Calculations on RbNiBr3 (space group #194) with r2SCAN+U+rVV10 yield a vibrational free energy at 50 K of 18 meV per atom, a vibrational free energy at 100 K of 10 meV per atom, a vibrational free energy at 200 K of -20 meV per atom, a vibrational free energy at 298 K of -62 meV per atom, a vibrational free energy at 600 K of -235 meV per atom and a vibrational free energy at 1000 K of -524 meV per atom.

With r2SCAN+U, we obtain for Mg3Fe2O7 (space group #36) a vibrational free energy at 50 K of 69 meV per atom, a vibrational free energy at 100 K of 69 meV per atom, a vibrational free energy at 200 K of 62 meV per atom, a vibrational free energy at 298 K of 49 meV per atom, a vibrational free energy at 600 K of -27 meV per atom and a vibrational free energy at 1000 K of -183 meV per atom.

With r²SCAN, we obtain for LaPdAs (space group #194) a vibrational free energy at 50 K of 21 meV per atom, a vibrational free energy at 100 K of 15 meV per atom, a vibrational free energy at 200 K of -11 meV per atom, a vibrational free energy at 298 K of -49 meV per atom, a vibrational free energy at 600 K of -210 meV per atom and a vibrational free energy at 1000 K of -482 meV per atom.

With r²SCAN, we obtain for CaCuF5 (space group #15) a vibrational free energy at 50 K of 51 meV per atom, a vibrational free energy at 100 K of 49 meV per atom, a vibrational free energy at 200 K of 37 meV per atom, a vibrational free energy at 298 K of 15 meV per atom, a vibrational free energy at 600 K of -88 meV per atom and a vibrational free energy at 1000 K of -283 meV per atom.

Calculations on Cu2MnGaSe4 (space group #82) with r²SCAN yield a vibrational free energy at 50 K of 27 meV per atom, a vibrational free energy at 100 K of 22 meV per atom, a vibrational free energy at 200 K of 1 meV per atom, a vibrational free energy at 298 K of -32 meV per atom, a vibrational free energy at 600 K of -177 meV per atom and a vibrational free energy at 1000 K of -428 meV per atom.

With r²SCAN, we obtain for RbLiTeO3·2H2O (space group P1) a vibrational free energy at 50 K of 143 meV per atom, a vibrational free energy at 100 K of 140 meV per atom, a vibrational free energy at 200 K of 129 meV per atom, a vibrational free energy at 298 K of 111 meV per atom, a vibrational free energy at 600 K of 28 meV per atom and a vibrational free energy at 1000 K of -128 meV per atom.

With r2SCAN+U, we obtain for inverse spinel CoGa2O4 (space group #74) a vibrational free energy at 50 K of 69 meV per atom, a vibrational free energy at 100 K of 68 meV per atom, a vibrational free energy at 200 K of 61 meV per atom, a vibrational free energy at 298 K of 47 meV per atom, a vibrational free energy at 600 K of -32 meV per atom and a vibrational free energy at 1000 K of -192 meV per atom.

Calculations on BaAgBi (space group #194) with r2SCAN+rVV10 yield a vibrational free energy at 50 K of 12 meV per atom, a vibrational free energy at 100 K of 3 meV per atom, a vibrational free energy at 200 K of -33 meV per atom, a vibrational free energy at 298 K of -81 meV per atom, a vibrational free energy at 600 K of -271 meV per atom and a vibrational free energy at 1000 K of -585 meV per atom.

With r²SCAN, we obtain for Sr3In11 (space group #71) a vibrational free energy at 50 K of 14 meV per atom, a vibrational free energy at 100 K of 5 meV per atom, a vibrational free energy at 200 K of -29 meV per atom, a vibrational free energy at 298 K of -75 meV per atom, a vibrational free energy at 600 K of -261 meV per atom and a vibrational free energy at 1000 K of -568 meV per atom.

With r²SCAN, we obtain for Sr2YGaS5 (space group Cmc21) a vibrational free energy at 50 K of 34 meV per atom, a vibrational free energy at 100 K of 31 meV per atom, a vibrational free energy at 200 K of 13 meV per atom, a vibrational free energy at 298 K of -15 meV per atom, a vibrational free energy at 600 K of -144 meV per atom and a vibrational free energy at 1000 K of -373 meV per atom.

With r2SCAN+rVV10, we obtain for CrAsS3 (space group #62) a vibrational free energy at 50 K of 43 meV per atom, a vibrational free energy at 100 K of 40 meV per atom, a vibrational free energy at 200 K of 27 meV per atom, a vibrational free energy at 298 K of 3 meV per atom, a vibrational free energy at 600 K of -109 meV per atom and a vibrational free energy at 1000 K of -316 meV per atom.

With r²SCAN, we obtain for Al4SiC4 (space group P63mc) a vibrational free energy at 50 K of 93 meV per atom, a vibrational free energy at 100 K of 93 meV per atom, a vibrational free energy at 200 K of 89 meV per atom, a vibrational free energy at 298 K of 80 meV per atom, a vibrational free energy at 600 K of 21 meV per atom and a vibrational free energy at 1000 K of -108 meV per atom.

Calculations on WOCl4 (space group #79) with r2SCAN+rVV10 yield a vibrational free energy at 50 K of 44 meV per atom, a vibrational free energy at 100 K of 40 meV per atom, a vibrational free energy at 200 K of 21 meV per atom, a vibrational free energy at 298 K of -7 meV per atom, a vibrational free energy at 600 K of -132 meV per atom and a vibrational free energy at 1000 K of -356 meV per atom.

With r2SCAN+rVV10, we obtain for La4N2Te3 (space group #12) a vibrational free energy at 50 K of 31 meV per atom, a vibrational free energy at 100 K of 25 meV per atom, a vibrational free energy at 200 K of 1 meV per atom, a vibrational free energy at 298 K of -33 meV per atom, a vibrational free energy at 600 K of -180 meV per atom and a vibrational free energy at 1000 K of -433 meV per atom.

With r²SCAN, we obtain for Sc3GeN (space group #127) a vibrational free energy at 50 K of 46 meV per atom, a vibrational free energy at 100 K of 44 meV per atom, a vibrational free energy at 200 K of 31 meV per atom, a vibrational free energy at 298 K of 9 meV per atom, a vibrational free energy at 600 K of -100 meV per atom and a vibrational free energy at 1000 K of -302 meV per atom.

Calculations on K4La3NpSe8 (space group R-3m) with r2SCAN+rVV10 yield a vibrational free energy at 50 K of 21 meV per atom, a vibrational free energy at 100 K of 15 meV per atom, a vibrational free energy at 200 K of -11 meV per atom, a vibrational free energy at 298 K of -48 meV per atom, a vibrational free energy at 600 K of -207 meV per atom and a vibrational free energy at 1000 K of -478 meV per atom.

With r2SCAN+rVV10, we obtain for S (space group #154) a vibrational free energy at 50 K of 43 meV per atom, a vibrational free energy at 100 K of 38 meV per atom, a vibrational free energy at 200 K of 20 meV per atom, a vibrational free energy at 298 K of -8 meV per atom, a vibrational free energy at 600 K of -133 meV per atom and a vibrational free energy at 1000 K of -357 meV per atom.

Calculations on ordered Hg0.25Cd0.75Te (space group #121) with r2SCAN+rVV10 yield a vibrational free energy at 50 K of 15 meV per atom, a vibrational free energy at 100 K of 6 meV per atom, a vibrational free energy at 200 K of -28 meV per atom, a vibrational free energy at 298 K of -73 meV per atom, a vibrational free energy at 600 K of -258 meV per atom and a vibrational free energy at 1000 K of -562 meV per atom.

With r²SCAN, we obtain for Nb4Co2N (space group #227) a vibrational free energy at 50 K of 43 meV per atom, a vibrational free energy at 100 K of 41 meV per atom, a vibrational free energy at 200 K of 27 meV per atom, a vibrational free energy at 298 K of 4 meV per atom, a vibrational free energy at 600 K of -109 meV per atom and a vibrational free energy at 1000 K of -317 meV per atom.

With r2SCAN+U+rVV10, we obtain for Co(O2)F2 (space group #13) a vibrational free energy at 50 K of 55 meV per atom, a vibrational free energy at 100 K of 51 meV per atom, a vibrational free energy at 200 K of 32 meV per atom, a vibrational free energy at 298 K of 5 meV per atom, a vibrational free energy at 600 K of -118 meV per atom and a vibrational free energy at 1000 K of -337 meV per atom.

Calculations on Ir5B4 (space group P63/mmc) with r²SCAN yield a vibrational free energy at 50 K of 52 meV per atom, a vibrational free energy at 100 K of 49 meV per atom, a vibrational free energy at 200 K of 35 meV per atom, a vibrational free energy at 298 K of 13 meV per atom, a vibrational free energy at 600 K of -95 meV per atom and a vibrational free energy at 1000 K of -294 meV per atom.

With r2SCAN+rVV10, we obtain for CaSc2Te4 (space group #10) a vibrational free energy at 50 K of 24 meV per atom, a vibrational free energy at 100 K of 18 meV per atom, a vibrational free energy at 200 K of -6 meV per atom, a vibrational free energy at 298 K of -42 meV per atom, a vibrational free energy at 600 K of -196 meV per atom and a vibrational free energy at 1000 K of -459 meV per atom.

With r2SCAN+rVV10, we obtain for BaSrZnS3 (space group #62) a vibrational free energy at 50 K of 31 meV per atom, a vibrational free energy at 100 K of 27 meV per atom, a vibrational free energy at 200 K of 7 meV per atom, a vibrational free energy at 298 K of -23 meV per atom, a vibrational free energy at 600 K of -159 meV per atom and a vibrational free energy at 1000 K of -398 meV per atom.

With r²SCAN, we obtain for distorted-rutile NbO2 (space group #88) a vibrational free energy at 50 K of 67 meV per atom, a vibrational free energy at 100 K of 66 meV per atom, a vibrational free energy at 200 K of 58 meV per atom, a vibrational free energy at 298 K of 43 meV per atom, a vibrational free energy at 600 K of -40 meV per atom and a vibrational free energy at 1000 K of -205 meV per atom.